[HSE06] luzonite-type InGa3P4 in P-43m: volume = 21.6 Å³ per atom
[r²SCAN+U+rVV10] triclinic Na2Co5O10 in P-1: Debye mean of the sound speeds = 3.11 km/s, highest sound speed in any direction = 8.17 km/s, lowest sound speed in any direction = 1.73 km/s, acoustic impedance of a polycrystal = 25.8 MRayl, least lattice thermal conductivity at 300 K by Cahill's model = 1.17 W/(m K)
[r²SCAN+rVV10] tetragonal MgZrBi in P4/nmm: density = 7.59 g/cm³, cohesive energy = 3.67 eV/atom, states at Fermi level = 0.553 per eV per atom
[r²SCAN] tetragonal IrZn2 in I4/mmm: volume = 13.6 Å³ per atom